Simulation summary

[B2GP-PLYP-D3(BJ)//ωB97X-D3(BJ)] gas-phase dissociation C6H5Br → C6H4Br (SMILES Brc1[c]cccc1) + H, parent molecule: bromobenzene (remark: not checked against measurements): bond dissociation energy at 0 K = 4.84 eV
[B2GP-PLYP-D3(BJ)//ωB97X-D3(BJ)] reaction InClBr(g) → InCl(g) + Br(g) (remark: not checked against measurements): bond dissociation energy at 0 K = 1.33 eV
[ωB97M-V//ωB97X-D3(BJ)] cleavage of the GeCl(OH)₂–OH bond in gas-phase GeCl(OH)₃ (remark: not checked against measurements): bond dissociation energy at 0 K = 4.30 eV
[B2GP-PLYP-D3(BJ)//ωB97X-D3(BJ)] the gas-phase dissociation BF3(NHMe2) → BF3 + HNMe2 (remark: not checked against measurements): bond dissociation energy at 0 K = 1.17 eV
[B2GP-PLYP-D3(BJ)//ωB97X-D3(BJ)] reaction C₂H(g) → CH(g) + C(g), parent molecule: ethynyl radical (remark: not checked against measurements): bond dissociation energy at 0 K = 7.49 eV
[r²SCAN-D4//ωB97X-D3(BJ)] the gas-phase dissociation HNiPr2 → NiPr2 + H, parent molecule: diisopropylamine (remark: not checked against measurements): bond dissociation energy at 0 K = 3.72 eV
[CCSD(T)//ωB97X-D3(BJ)] the gas-phase dissociation Zr(NMe2) → Zr + NMe2 (remark: not checked against measurements; a ground state's spin is unsure; an atom's spin-orbit lowering may be too small): bond dissociation energy at 0 K = 3.63 eV
[B2GP-PLYP-D3(BJ)//ωB97X-D3(BJ)] cleavage of the Rh(PF₃)₂–PF₃ bond in gas-phase Rh(PF₃)₃ (remark: not checked against measurements): bond dissociation energy at 0 K = 1.45 eV
[ωB97M-V//ωB97X-D3(BJ)] reaction IrH(PF₃)(g) → Ir(PF₃)(g) + H(g) (remark: not checked against measurements; includes a large, rough spin-orbit shift): bond dissociation energy at 0 K = 2.65 eV
[ωB97M-V//ωB97X-D3(BJ)] reaction IF₃(g) → IF₂(g) + F(g) (remark: not checked against measurements): bond dissociation energy at 0 K = 2.97 eV
[B2GP-PLYP-D3(BJ)//ωB97X-D3(BJ)] the gas-phase dissociation CH2SiMe3 → CH3Si(CH2)CH3 + CH3, parent molecule: trimethylsilylmethyl radical (remark: not checked against measurements): bond dissociation energy at 0 K = 2.25 eV
[B2GP-PLYP-D3(BJ)//ωB97X-D3(BJ)] gas-phase dissociation TeMe(NCO) → TeMe + NCO (remark: not checked against measurements): bond dissociation energy at 0 K = 2.65 eV
[ωB97M-V//ωB97X-D3(BJ)] reaction SiHFBr₂(g) → SiFBr₂(g) + H(g) (remark: not checked against measurements): bond dissociation energy at 0 K = 3.91 eV
[PBE0-D3(BJ)//ωB97X-D3(BJ)] gas-phase dissociation Zn(CH2tBu)Cl → ZnCl + CH2tBu (remark: not checked against measurements): bond dissociation energy at 0 K = 2.97 eV
[CCSD(T)//ωB97X-D3(BJ)] the gas-phase dissociation InMeF → InF + CH3 (remark: not checked against measurements): bond dissociation energy at 0 K = 0.44 eV
[r²SCAN-D4//ωB97X-D3(BJ)] reaction RhH₂F(g) → RhH₂(g) + F(g) (remark: not checked against measurements; a species has a lower, rearranged form): bond dissociation energy at 0 K = 3.81 eV
[B2GP-PLYP-D3(BJ)//ωB97X-D3(BJ)] gas-phase dissociation TiCl(OMe)2 → Ti(OMe)2 + Cl (remark: not checked against measurements): bond dissociation energy at 0 K = 4.90 eV
[ωB97M-V//ωB97X-D3(BJ)] gas-phase dissociation Si(OMe)3(OCH2CF3) → Si(OMe)2(OCH2CF3) + OCH3 (remark: not checked against measurements): bond dissociation energy at 0 K = 5.37 eV
[r²SCAN-D4//ωB97X-D3(BJ)] gas-phase dissociation Ni(MeCp)H → NiH + MeCp (remark: not checked against measurements): bond dissociation energy at 0 K = 3.02 eV
[B2GP-PLYP-D3(BJ)//ωB97X-D3(BJ)] reaction PbOF(g) → PbF(g) + O(g) (remark: not checked against measurements): bond dissociation energy at 0 K = 2.64 eV
[CCSD(T)//ωB97X-D3(BJ)] gas-phase dissociation SnMe2Br → SnMe2 + Br (remark: not checked against measurements): bond dissociation energy at 0 K = 2.38 eV
[PBE0-D3(BJ)//ωB97X-D3(BJ)] loss of one Ag atom from Ag(CO) to give CO in the gas phase (remark: not checked against measurements): bond dissociation energy at 0 K = 0.11 eV
[ωB97M-V//ωB97X-D3(BJ)] the gas-phase dissociation ZrCl4(AsH3) → ZrCl3(AsH3) + Cl (remark: not checked against measurements): bond dissociation energy at 0 K = 4.70 eV
[CCSD(T)//ωB97X-D3(BJ)] reaction VOBr₃(g) → VOBr₂(g) + Br(g) (remark: not checked against measurements; some of this molecule's thresholds have a large triples correction): bond dissociation energy at 0 K = 2.87 eV
[B2GP-PLYP-D3(BJ)//ωB97X-D3(BJ)] gas-phase dissociation HfCp(NH2)2 → Hf(NH2)2 + Cp (remark: not checked against measurements; the spin-orbit correction may lower a closed shell slightly too much): bond dissociation energy at 0 K = 4.41 eV
[CCSD(T)//ωB97X-D3(BJ)] cleavage of the SiCl₂–SiH₃ bond in gas-phase Si(SiH₃)Cl₂ (remark: not checked against measurements): bond dissociation energy at 0 K = 1.50 eV
[r²SCAN-D4//ωB97X-D3(BJ)] gas-phase dissociation Rh(acac)(cod) → Rh(cod) + acac, acac: acetylacetonato, cod: 1,5-cyclooctadiene (remark: not checked against measurements): bond dissociation energy at 0 K = 4.42 eV
[B2GP-PLYP-D3(BJ)//ωB97X-D3(BJ)] cleavage of the SiCl₃–NCO bond in gas-phase SiCl₃(NCO) (remark: not checked against measurements): bond dissociation energy at 0 K = 5.16 eV
[B2GP-PLYP-D3(BJ)//ωB97X-D3(BJ)] cleavage of the BCl₂–SiH₃ bond in gas-phase B(SiH₃)Cl₂ (remark: not checked against measurements): bond dissociation energy at 0 K = 3.62 eV
[B2GP-PLYP-D3(BJ)//ωB97X-D3(BJ)] gas-phase dissociation BH(NMe2)2 → BH(NMe2) + NMe2 (remark: not checked against measurements): bond dissociation energy at 0 K = 4.75 eV
[PBE0-D3(BJ)//ωB97X-D3(BJ)] cleavage of the MoF₅–SiH₃ bond in gas-phase Mo(SiH₃)F₅ (remark: not checked against measurements): bond dissociation energy at 0 K = 0.89 eV
[CCSD(T)//ωB97X-D3(BJ)] cleavage of the SiH–SiH₃O bond in gas-phase SiH(OSiH₃) (remark: not checked against measurements): bond dissociation energy at 0 K = 5.34 eV